Simulation summary

a free-standing (011) film of 7 cation layers cut from non-polar orthorhombic (Pbcn) ZrO2, indexed on a 5.0 × 5.6 × 5.2 Å cell, bare / HSE06 on r²SCAN+rVV10 geometries (remark: not checked against measurements; the Pbcn crystal isn't quite a minimum; it may have no barrier to the lower form; only metastable) / surface energy σ (mean of both faces) 1.60 J/m²
unsupported (110) slab of rutile SnO2 (space group P42/mnm) containing 4 cation layers, 2×1 slab model with a 43 Å² cross section, 4 HF added to each of its two faces / r²SCAN+rVV10 (remark: not checked against measurements) / surface energy σ (mean of both faces, relative to the crystal and free HF at 0 K) -0.67 J/m² / total energy referenced to the bulk P42/mnm rutile phase and isolated HF molecules (T = 0 K) -223.7 meV per cation / mean HF uptake energy per molecule, relative to the adsorbate-free film (negative if downhill) -1.464 eV